| Crystal | Space group | System | Functional | Remark | Result |
|---|---|---|---|---|---|
| Cu | Fm-3m | Cr on Cu's site | RPBE | the same calculation in PBEsol missed its lab check | relaxation volume 3.5 Å³; slope of the formation energy with tensile biaxial strain in the (111) plane -35 meV/%; slope of the formation energy with tensile strain under uniaxial stress along [100] -5 meV/% |
| Rh | Fm-3m | Au on Rh's site next to a vacancy of Rh, in the lowest form on its migration path | r2SCAN | the same calculation in PBEsol missed its lab check | relaxation volume -1.4 Å³ |
| Ru2Al3 | #139 | O trapped at a vacancy of Ru, O adjacent to 5 Al | r2SCAN | rough, from a coarse k-mesh | relaxation volume 0.7 Å³ |
| NiAl | #221 | P trapped at a vacancy of Ni, P coordination: 8 Al + 6 Ni | r2SCAN | rough, from a coarse k-mesh | relaxation volume 4.9 Å³ |